crystal & space group & case & method & remark & result \\
\hline
Si(100)-(2×1), with one OH and one H on each dimer, and every OH on the same side of the row & - & gain peak (mostly the N-C stretch of CH2 bonded to C and N) in the infrared difference spectrum (after less before, reacting groups only, field normal to the surface, 20 cm-1 line width) of the step O-H* + Hf(NEtMe)4 → O-Hf(NEtMe)3* + HNEtMe, 1.2 nm² cell & r2SCAN+rVV10 & the product may have lower forms & harmonic wavenumber 1172 cm-1 \\
GaN(0001) with H$_{2}$O on one quarter of the topmost Ga atoms and OH on all the others & - & band of the torsion of OH bonded to Ga (mixed with the Ga-O stretch of OH2 bonded to Ga; the 3rd highest in wavenumber of 4 such; one mode per cell), computational cell 1.0 nm² in area & r2SCAN+rVV10 & the slab has an unscreened polarization field & harmonic wavenumber 455 cm-1; harmonic wavenumber with D in place of H 347 cm-1 \\
AlN(10-10) slab with a single H adsorbed on every top-layer N and a single NH$_{2}$ on every top-layer Al & - & band of the Al-N stretch of NH2 bonded to Al (mixed with the motion of the slab's own bonds; rock of NH2 bonded to Al; 5 modes per cell) at the reacting site after the step N-H* + HfCl4 → N-HfCl3* + HCl, computational cell 0.9 nm² in area & DFT-PBEsol & the product may have lower forms & harmonic wavenumber (intensity-weighted mean) 722 cm-1 \\
bare hexagonal La2O3(0001) & - & band of the Si-O stretch of O bonded to three La and Si (mixed with the symmetric N-C stretch of CH3 bonded to N; the higher in wavenumber of 2 such; one mode per cell) at the reacting site after the step SiMe3(NMe2) → SiMe3* + NMe2*, 1.2 nm² cell & rev-vdW-DF2 & such values missed their lab check in r2SCAN+rVV10; the product may have lower forms & harmonic wavenumber 865 cm-1 \\
α-cristobalite SiO$_{2}$(101) surface with 4.9 single silanol groups per nm² & - & band of the Si-O stretch of OH bonded to Si (the higher in wavenumber of 2 such; one mode per cell) at the reacting site before the step Al-O-H* + Hf(NMe2)4 → Al-O-Hf(NMe2)3* + HNMe2 (earlier: AlMe3 monomer binds at O-H and loses Me as CH4, then H2O replaces the grafted group's Me with OH, releasing CH4 (twice)), computational cell 1.6 nm² in area & rev-vdW-DF2 & such values missed their lab check in r2SCAN+rVV10 & harmonic wavenumber 941 cm-1 \\
4H-SiC & - & P–Mg defect pair (P$_{\mathrm{C}}$–Mg$_{\mathrm{Si}}$), 4H polytype, charge +1, nearly C3v symmetry, local vibrational mode: the 2nd highest of 3, mostly of atoms other than the defect's Mg, in a phonon gap & HSE06 at r2SCAN's lattice & its lab check passed, but had no case like this; the ground state's spin is unsure & harmonic wavenumber (96-site cell, one k-point) 727 cm-1 \\
β-Si$_{3}$N$_{4}$(0001) with NH$_{2}$ and NH coverages of 6.0 and 6.0 nm⁻² & - & band of the C-C stretch of CH bonded to two C and Hf (mixed with the bend of CH bonded to two C and Hf; C-C stretch of CH3 bonded to C; the highest in wavenumber of 3 such; one mode per cell) at the reacting site after the step N-H* + Hf(MeCp)2Me(OMe) → N-Hf(MeCp)2(OMe)* + CH4, computational cell 1.5 nm² in area & rev-vdW-DF2 & such values missed their lab check in r2SCAN+rVV10; the product may have lower forms & harmonic wavenumber 1489 cm-1 \\
clean Rh(111) & - & band of the up-and-down vibration of H bonded to three Rh (4 modes per cell) at the reacting site after the step SiH3* → SiH2* + H* (earlier: SiH4 dissociates at its bond to H), computational cell 1.0 nm² in area & rev-vdW-DF2 & such values missed their lab check in r2SCAN+rVV10; two H had left the Si atom beforehand, which the equation doesn't show; the product may have lower forms & harmonic wavenumber (intensity-weighted mean) 1145 cm-1 \\
H$_{2}$S/zb-ZnS(110) (one molecule per top-layer Zn, 1/3 dissociated into SH and H) & - & band of the rock of SH2 bonded to Zn (the lower in wavenumber of 2 such; 2 modes per cell) at the reacting site after the step S-H* + MoO2Cl2 → S-MoO2Cl* + HCl, computational cell 1.2 nm² in area & r2SCAN+rVV10 & the product may have lower forms & harmonic wavenumber (intensity-weighted mean) 589 cm-1; harmonic wavenumber with D in place of H 419 cm-1 \\
a-InGaZnO$_{4}$ surface at a coverage of 6.9 OH/nm² & - & band of the rock of CH3 bonded to C (mixed with the C-C stretch of CH3 bonded to C; the lower in wavenumber of 2 such; one mode per cell) at the reacting site before the step O-H* + O-SiH2(NEt2)* → (O)2SiH2* + HNEt2 (earlier: SiH2(NEt2)2 binds at O-H and loses NEt2 as HNEt2), computational cell 1.2 nm² in area & DFT-PBEsol & such values missed their lab check in r2SCAN+rVV10; one small patch, and a learned potential made the glass & harmonic wavenumber 1063 cm-1 \\
clean Mo(110) & - & band of the C-H stretch of CH bonded to two C and two Mo (the lower in wavenumber of 2 such; one mode per cell) at the reacting site after the step C5H5* → C5H4* + H* (earlier: Cp is adsorbed alone), computational cell 1.1 nm² in area & DFT-PBEsol & such values missed their lab check in r2SCAN+rVV10; the product may have lower forms & harmonic wavenumber 2647 cm-1 \\
ZB InP & - & H–Si defect pair (H$_{\mathrm{i}}$–Si$_{\mathrm{In}}$), charge 0, C3v symmetry, local vibrational mode: the 3rd highest of 7, 2-fold degenerate & RPBE at r2SCAN's lattice & - & harmonic wavenumber (64-site cell, one k-point) 431 cm-1 \\
2H-MoS$_{2}$ & P6$_{3}$/mmc & H–Se defect pair (H$_{\mathrm{i}}$–Se$_{\mathrm{S}}$), 2H polytype, at the measured lattice, charge 0, C1 symmetry, local vibrational mode: the 2nd highest of 3, a bend or wag of H across its bond to S & DFT-HSE06 & - & harmonic wavenumber 651 cm-1 \\
clean Ru(0001) & - & band of the C-C stretch of CH3 bonded to C (mixed with the rock of CH3 bonded to C; the highest in wavenumber of 4 such; 2 modes per cell) at the reacting site after the step SiH3(NiPr2) → SiH3* + NiPr2*, computational cell 1.0 nm² in area & r2SCAN+rVV10 & such values missed their lab check in r2SCAN+rVV10; the product may have lower forms & harmonic wavenumber (intensity-weighted mean) 1108 cm-1 \\
clean Al(111) & - & band of the Al-Si stretch of Si bonded to Al and three C (mixed with the motion of the slab's own bonds; one mode per cell) at the reacting site after the step SiMe3(NMe2) → SiMe3* + NMe2*, computational cell 1.1 nm² in area & DFT-PBEsol & such values missed their lab check in r2SCAN+rVV10; the product may have lower forms & harmonic wavenumber 316 cm-1 \\
ferroelectric orthorhombic HfO$_{2}$ & - & La–C defect pair (La$_{\mathrm{Hf}}$–C$_{\mathrm{O}}$), charge +1, at a 4-fold site of O, C1 symmetry, local vibrational mode: the only one & RPBE at r2SCAN's lattice & its lab check passed, but had no case like this & harmonic wavenumber 853 cm-1 \\